First-principles data

Compound & Space group & System & Theory & Remark & Result & experiment \\
\hline
AgInTe2 & Pna21 & - & LDA & doubtful: the gap is so narrow that the bands may be crossed or inverted & calculated minimum direct band gap 0.036 eV & AgInTe2 (I-42d): smallest direct gap 1.12 eV (300 K, absorption) \\
Ag8 Ti1 V5 & Amm2, #38 & - & r²SCAN & doubtful & mean interatomic distance between vanadium and its 14 nearest neighbouring atoms 2.954 Å & - \\
C2 Nb1 Ta1 & P31m, #157 & neutral Ta self-interstitial (Ta_i), 36-site supercell, all Δμ = 0 relative to the elemental phases & GGA-PBEsol & - & ΔEf 0.1 eV & - \\
La2 Pd1 Si3 & Fmmm, #69 & substitutional Ba impurity at the La site (Ba_La) (next to 4 Pd and 8 Si), substitution level 1/8 & HSE & - & substitution energy 1.4 eV & - \\